First-principles data

orthorhombic ZnSnN2 in Pna21, temperature: 300, doping: 20 | r²SCAN with spin-orbit coupling | power factor S²σ at optimal electron doping at 300 K for a relaxation time of 10 fs: 1.0 μW/(cm K²) | peak thermoelectric power factor (PF) for electrons along the most favorable axis at 300 K with a constant relaxation time of 10 fs: 1.1 μW/(cm K²) | transport effective mass of holes for p = 10²⁰ cm⁻³ at 300 K: 1.54 m_e | power factor S²σ at optimal hole doping at 300 K for a relaxation time of 10 fs: 11.8 μW/(cm K²) | (S²σ)_max for hole doping along the highest-PF axis (CRTA, τ = 10 fs, T = 300 K): 12.5 μW/(cm K²)